DFT results

- Ta<sub>8</sub>Nb (I4/mmm, no. 139): r²SCAN elastic tensor component C<sub>11</sub> 274 GPa, elastic tensor component C<sub>12</sub> 164 GPa, elastic tensor component C<sub>13</sub> 164 GPa, elastic tensor component C<sub>33</sub> 272 GPa, elastic tensor component C<sub>44</sub> 68.0 GPa, elastic tensor component C<sub>66</sub> 69.1 GPa
- Y<sub>3</sub>ScMg<sub>6</sub> (P2<sub>1</sub>/m, no. 11): r²SCAN elastic tensor component C<sub>11</sub> 95.4 GPa, elastic tensor component C<sub>12</sub> 24.6 GPa, elastic tensor component C<sub>13</sub> 14.3 GPa, elastic tensor component C<sub>22</sub> 92.9 GPa, elastic tensor component C<sub>23</sub> 13.4 GPa, elastic tensor component C<sub>33</sub> 103 GPa
- Cr2VS4 (C2/m): r²SCAN elastic tensor component C<sub>11</sub> 139 GPa, elastic tensor component C<sub>12</sub> 41.8 GPa, elastic tensor component C<sub>13</sub> 40.4 GPa, elastic tensor component C<sub>22</sub> 152 GPa, elastic tensor component C<sub>23</sub> 52.4 GPa, elastic tensor component C<sub>33</sub> 168 GPa
- RbAmO<sub>2</sub>(CO<sub>3</sub>) (P6<sub>3</sub>/mmc, no. 194): r²SCAN elastic tensor component C<sub>11</sub> 99.1 GPa, elastic tensor component C<sub>12</sub> 56.6 GPa, elastic tensor component C<sub>13</sub> 17.5 GPa, elastic tensor component C<sub>33</sub> 25.3 GPa, elastic tensor component C<sub>44</sub> 20.3 GPa
- tetragonal Ba2 Cu2 Nb1 Nd1 O8 (P4/mmm): r²SCAN elastic tensor component C<sub>11</sub> 319 GPa, elastic tensor component C<sub>12</sub> 114 GPa, elastic tensor component C<sub>13</sub> 73.5 GPa, elastic tensor component C<sub>33</sub> 167 GPa, elastic tensor component C<sub>44</sub> 61.9 GPa, elastic tensor component C<sub>66</sub> 103 GPa
- BaAl<sub>4</sub>O<sub>7</sub> (Pnma, no. 62): r²SCAN elastic tensor component C<sub>11</sub> 104 GPa, elastic tensor component C<sub>12</sub> 16.6 GPa, elastic tensor component C<sub>13</sub> 27.5 GPa, elastic tensor component C<sub>22</sub> 83.6 GPa, elastic tensor component C<sub>23</sub> -3.2 GPa, elastic tensor component C<sub>33</sub> 91.2 GPa
- Mg<sub>2</sub>IrAl (P6<sub>3</sub>/mmc, no. 194): r²SCAN elastic tensor component C<sub>11</sub> 189 GPa, elastic tensor component C<sub>12</sub> 93.5 GPa, elastic tensor component C<sub>13</sub> 67.8 GPa, elastic tensor component C<sub>33</sub> 123 GPa, elastic tensor component C<sub>44</sub> 45.2 GPa
- SrLaGa4 (P6/mmm): r²SCAN elastic tensor component C<sub>11</sub> 147 GPa, elastic tensor component C<sub>12</sub> 29.2 GPa, elastic tensor component C<sub>13</sub> 21.2 GPa, elastic tensor component C<sub>33</sub> 97.2 GPa, elastic tensor component C<sub>44</sub> 36.0 GPa
- Cu4AgSb (F-43m): r²SCAN elastic tensor component C<sub>11</sub> 175 GPa, elastic tensor component C<sub>12</sub> 94.2 GPa, elastic tensor component C<sub>44</sub> 53.1 GPa
- Ga<sub>2</sub>SeO<sub>6</sub> (P4<sub>2</sub>/mnm, no. 136): r²SCAN elastic tensor component C<sub>11</sub> 278 GPa, elastic tensor component C<sub>12</sub> 174 GPa, elastic tensor component C<sub>13</sub> 148 GPa, elastic tensor component C<sub>33</sub> 490 GPa, elastic tensor component C<sub>44</sub> 117 GPa, elastic tensor component C<sub>66</sub> 198 GPa
- MgTi<sub>6</sub>S<sub>12</sub> (C2/m, no. 12): r²SCAN elastic tensor component C<sub>44</sub> 51.4 GPa, elastic tensor component C<sub>55</sub> 32.8 GPa, elastic tensor component C<sub>66</sub> 23.4 GPa, elastic tensor component C<sub>15</sub> -8.2 GPa, elastic tensor component C<sub>25</sub> -5.9 GPa, elastic tensor component C<sub>35</sub> -31.2 GPa
- Co<sub>4</sub>Pt<sub>5</sub> (I4/mmm, no. 139): r²SCAN elastic tensor component C<sub>11</sub> 384 GPa, elastic tensor component C<sub>12</sub> 139 GPa, elastic tensor component C<sub>13</sub> 200 GPa, elastic tensor component C<sub>33</sub> 335 GPa, elastic tensor component C<sub>44</sub> 132 GPa, elastic tensor component C<sub>66</sub> 62.1 GPa
- CoNbTe<sub>2</sub> (P2<sub>1</sub>/c, no. 14): r²SCAN+rVV10 elastic tensor component C<sub>46</sub> -9.3 GPa
- ZrF (zirconium monofluoride) (R-3m, no. 166): r²SCAN+rVV10 elastic tensor component C<sub>11</sub> 180 GPa, elastic tensor component C<sub>12</sub> 81.2 GPa, elastic tensor component C<sub>13</sub> 25.0 GPa, elastic tensor component C<sub>33</sub> 57.2 GPa, elastic tensor component C<sub>44</sub> 20.6 GPa, elastic tensor component C<sub>14</sub> 16.5 GPa
- LaNi<sub>3</sub>Zn<sub>2</sub> (P6/mmm, no. 191): r²SCAN elastic tensor component C<sub>11</sub> 192 GPa, elastic tensor component C<sub>12</sub> 78.8 GPa, elastic tensor component C<sub>13</sub> 83.0 GPa, elastic tensor component C<sub>33</sub> 227 GPa, elastic tensor component C<sub>44</sub> 54.0 GPa
- Sc<sub>3</sub>RuIn (Fmmm, no. 69): r²SCAN elastic tensor component C<sub>44</sub> 37.8 GPa, elastic tensor component C<sub>55</sub> 20.4 GPa, elastic tensor component C<sub>66</sub> 1.4 GPa
- C<sub>14</sub>H<sub>22</sub>CoN<sub>4</sub>O<sub>10</sub> (P-1, no. 2): r²SCAN+rVV10 elastic tensor component C<sub>45</sub> -2.3 GPa, elastic tensor component C<sub>46</sub> -2.6 GPa, elastic tensor component C<sub>56</sub> 2.0 GPa
- Sc<sub>2</sub>AlGe<sub>2</sub> (P4/mbm, no. 127): r²SCAN elastic tensor component C<sub>11</sub> 164 GPa, elastic tensor component C<sub>12</sub> 74.0 GPa, elastic tensor component C<sub>13</sub> 62.2 GPa, elastic tensor component C<sub>33</sub> 168 GPa, elastic tensor component C<sub>44</sub> 87.0 GPa, elastic tensor component C<sub>66</sub> 56.4 GPa
- Ca2Zn3 (Immm): r²SCAN elastic tensor component C<sub>44</sub> 26.4 GPa, elastic tensor component C<sub>55</sub> 15.2 GPa, elastic tensor component C<sub>66</sub> 46.4 GPa
- Cs2Ca3(SO4)4 (P21/c): r²SCAN elastic tensor component C<sub>44</sub> 24.7 GPa, elastic tensor component C<sub>55</sub> 18.7 GPa, elastic tensor component C<sub>66</sub> 34.2 GPa, elastic tensor component C<sub>15</sub> 8.7 GPa, elastic tensor component C<sub>25</sub> -2.1 GPa, elastic tensor component C<sub>35</sub> 1.7 GPa
- AuBe5-type GdCu<sub>5</sub>: r²SCAN elastic tensor component C<sub>11</sub> 172 GPa, elastic tensor component C<sub>12</sub> 94.2 GPa, elastic tensor component C<sub>44</sub> 33.5 GPa
- BaAg8S5 (P21/m): r²SCAN elastic tensor component C<sub>11</sub> 67.0 GPa, elastic tensor component C<sub>12</sub> 47.1 GPa, elastic tensor component C<sub>13</sub> 40.2 GPa, elastic tensor component C<sub>22</sub> 74.6 GPa, elastic tensor component C<sub>23</sub> 43.2 GPa, elastic tensor component C<sub>33</sub> 70.4 GPa
- Sr<sub>3</sub>AgAl<sub>3</sub>Ge<sub>2</sub> (P-62m, no. 189): r²SCAN elastic tensor component C<sub>11</sub> 86.3 GPa, elastic tensor component C<sub>12</sub> 32.9 GPa, elastic tensor component C<sub>13</sub> 31.4 GPa, elastic tensor component C<sub>33</sub> 120 GPa, elastic tensor component C<sub>44</sub> 53.7 GPa
- Ni3Rh4Ge (I4/mmm): r²SCAN elastic tensor component C<sub>11</sub> 347 GPa, elastic tensor component C<sub>12</sub> 129 GPa, elastic tensor component C<sub>13</sub> 190 GPa, elastic tensor component C<sub>33</sub> 285 GPa, elastic tensor component C<sub>44</sub> 129 GPa, elastic tensor component C<sub>66</sub> 41.8 GPa
- Ca<sub>2</sub>Ag<sub>3</sub>Au<sub>2</sub> (C2/m, no. 12): r²SCAN elastic tensor component C<sub>11</sub> 98.5 GPa, elastic tensor component C<sub>12</sub> 55.6 GPa, elastic tensor component C<sub>13</sub> 47.6 GPa, elastic tensor component C<sub>22</sub> 84.7 GPa, elastic tensor component C<sub>23</sub> 60.6 GPa, elastic tensor component C<sub>33</sub> 94.2 GPa
- Pd4PtIn (Cmmm): r²SCAN elastic tensor component C<sub>11</sub> 218 GPa, elastic tensor component C<sub>12</sub> 171 GPa, elastic tensor component C<sub>13</sub> 156 GPa, elastic tensor component C<sub>22</sub> 215 GPa, elastic tensor component C<sub>23</sub> 162 GPa, elastic tensor component C<sub>33</sub> 218 GPa
- AgCu<sub>2</sub>MgO<sub>2</sub>(SeO<sub>4</sub>)<sub>2</sub> (P1, no. 1): r²SCAN elastic tensor component C<sub>44</sub> 24.2 GPa, elastic tensor component C<sub>55</sub> 26.9 GPa, elastic tensor component C<sub>66</sub> 26.3 GPa, elastic tensor component C<sub>14</sub> -7.0 GPa, elastic tensor component C<sub>15</sub> 22.9 GPa, elastic tensor component C<sub>16</sub> 2.0 GPa
- Sr<sub>2</sub>Fe<sub>2</sub>As<sub>2</sub>N (C2/m, no. 12): r²SCAN elastic tensor component C<sub>44</sub> 35.4 GPa, elastic tensor component C<sub>55</sub> 42.7 GPa, elastic tensor component C<sub>66</sub> 38.9 GPa, elastic tensor component C<sub>15</sub> -2.2 GPa, elastic tensor component C<sub>25</sub> 14.9 GPa, elastic tensor component C<sub>35</sub> -7.7 GPa
- CuFeTeO<sub>6</sub> (P4<sub>2</sub>nm, no. 102): r²SCAN+U elastic tensor component C<sub>11</sub> 252 GPa, elastic tensor component C<sub>12</sub> 165 GPa, elastic tensor component C<sub>13</sub> 138 GPa, elastic tensor component C<sub>33</sub> 406 GPa, elastic tensor component C<sub>44</sub> 106 GPa, elastic tensor component C<sub>66</sub> 174 GPa
- Sc<sub>5</sub>SbS<sub>4</sub> (Immm, no. 71): r²SCAN elastic tensor component C<sub>11</sub> 166 GPa, elastic tensor component C<sub>12</sub> 30.9 GPa, elastic tensor component C<sub>13</sub> 88.9 GPa, elastic tensor component C<sub>22</sub> 215 GPa, elastic tensor component C<sub>23</sub> 30.6 GPa, elastic tensor component C<sub>33</sub> 170 GPa
- C<sub>6</sub>H<sub>8</sub>Cl<sub>2</sub>CuN<sub>4</sub> (P-1, no. 2): r²SCAN+rVV10 elastic tensor component C<sub>45</sub> -0.8 GPa, elastic tensor component C<sub>46</sub> -0.7 GPa, elastic tensor component C<sub>56</sub> -0.5 GPa
- K<sub>5</sub>ReO<sub>6</sub> (C2/m, no. 12): r²SCAN elastic tensor component C<sub>11</sub> 89.3 GPa, elastic tensor component C<sub>12</sub> 31.7 GPa, elastic tensor component C<sub>13</sub> 25.0 GPa, elastic tensor component C<sub>22</sub> 82.8 GPa, elastic tensor component C<sub>23</sub> 9.3 GPa, elastic tensor component C<sub>33</sub> 96.5 GPa